DFT results

GFN1-xTB (tight binding) run on Ga4PAs3 (Amm2), +2.4% uniaxial deformation along [100] finished: energy relative to the unstrained cell = 3.284 meV/atom, uniaxial stress, positive in tension = 1.844 GPa
PET-OMAD-S+D3(BJ) (machine-learned potential) run on K2PdCl4 (P4/mmm), +0.75% biaxial strain in the (001) plane finished: lowest optical phonon at the zone centre (negative if imaginary) = 90.94 cm⁻¹